Calculated properties

The H–Nb complex (H_i–Nb_Zr) in monoclinic zirconium oxide (in its lowest form at each charge) was studied in r²SCAN (remark: not checked against measurements), where its (+/0) thermodynamic transition level above the valence band edge equals 2.69 eV, its pressure coefficient of the energy separation from the VBM up to the (+1/0) level equals 1 meV/GPa and its pressure dependence of the (+1/0) level depth below EC, d(EC − ET)/dP equals 0 meV/GPa.
aluminum antimonide (AlSb) (F-43m, no. 216) (in shear on (111) along [11-2], other stresses relaxed) was studied in r²SCAN (remark: on a k-mesh that may miss the band edges), where its calculated E_gap (shear strain = 17.5%) equals 0.25 eV, its calculated E_gap (shear strain = 21%) equals 0.00 eV, its calculated E_gap (shear strain = 24.5%) equals 0.00 eV, its calculated E_gap (shear strain = 28%) equals 0.00 eV, its calculated E_gap (shear strain = 31.5%) equals 0.00 eV and its calculated E_gap (shear strain = 35%) equals 0.00 eV.
A C atom (in C11H20O2; bonded to H and 2 C) of reacted 2,2,6,6-tetramethyl-3,5-heptanedione (enol) (inserted into a surface Si-N bond) on a-Si3N4 with 4.3 NH2/nm² and 4.3 NH/nm² (coverage 0.43 per nm²) was studied in r2SCAN on r2SCAN+rVV10 geometries (remark: one small patch, and a learned potential made the glass; the surface is metastable, as it has a lower form; other products may be lower), where its ground-state QTAIM charge of C equals -0.04 e, its Bader charge of C with the core hole (hole charge included) equals -1.23 e and its Bader electrons gained by the adsorbate upon core-hole creation (overestimates the charge transfer) equals 0.19.
The vacancy–Zn complex (VN–ZnAl) in aluminum nitride (AlN) (net spin 0 μB at charge 0 and 1 μB at charge -1) was studied in HISS (remark: such values missed their lab check), where its ΔE_rel at q = 0, initial geometry q = -1 equals 0.96 eV, its Huang-Rhys parameter for charge state 0, from the relaxed geometry of charge state -1 equals 20, its effective mode energy in charge state 0, one-dimensional 0/-1 configuration coordinate equals 42 meV, its ΔE_rel at q = -1, initial geometry q = 0 equals 0.92 eV, its Huang-Rhys parameter for charge state -1, from the relaxed geometry of charge state 0 equals 19 and its effective mode energy in charge state -1, one-dimensional 0/-1 configuration coordinate equals 43 meV.
An In atom (bonded to 5 O; 3.21 Å from the defect) at an O vacancy (charge 0; the missing O was bonded to 1 In and 2 Ga; nearest metals In at 1.5 Å, Ga at 1.9 Å, In at 3.2 Å, Ga at 3.2 Å and Ga at 3.4 Å) in amorphous In-Ga oxide (In:Ga = 2:1) was studied in HSE06 on r2SCAN geometries (remark: such values missed their lab check, which had only other elements; a learned potential made the glass; includes a lasting rearrangement of the glass), where its ¹¹⁵In nuclear quadrupole coupling constant (C_Q) equals -214 MHz.
Within r2SCAN on HSE06 geometries, the H–Sr complex (H_i–Sr_Hf) in m-hafnium dioxide (charge 0, spin 1/2, about C1 symmetry, nucleus: Sr with 7 O at 2.30 to 2.49 Å and 1 H at 2.75 Å, part of the defect, 2.36 Å from the atom with the most spin) (remark: this charge is never the stable one; the isotropic part lacks core polarization) is found to have an isotropic ⁸⁷Sr hyperfine coupling constant of -23.4 MHz and an axial hyperfine constant b(⁸⁷Sr) (with A∥ = a + 2b) of -5.89 MHz.
Within RPBE, zirconium trialuminide (ZrAl3) (I4/mmm, no. 139) (D023 structure, in tension along [001], other stresses relaxed) (remark: past the first instability in r2SCAN) is found to have a true tensile stress σ at ε = 15% of 18.2 GPa, a true tensile stress σ at ε = 17.5% of 18.9 GPa, a true tensile stress σ at ε = 20% of 18.7 GPa and a true tensile stress σ at ε = 22.5% of 17.1 GPa.
Within r2SCAN+rVV10, a single Mn adatom on Cu(111) under 1.5% of biaxial tension is found to have a d_min(adatom–Cu) at the lowest-energy adsorption site of 2.47 Å, a vertical distance above the outermost atom of the clean surface, at the minimum-energy site of 1.94 Å, a Bader charge at the lowest-energy site of 0.57 e, an abs(μ_spin) on the adatom (Hirshfeld, lowest site) of 4.87 Bohr magnetons and an energy in the hcp hollow less that in the fcc hollow of 0.003 eV.